Computed values

Task: estimate the GGA-PBEsol result for the V-Ir compound VIr5 (Cmmm).
Answer: unit-cell edge length a 3.806 Å, b 11.39 Å, lattice constant c 3.815 Å, mass density 20.32 g/cm3 and mean nearest-neighbour distance 2.657 Å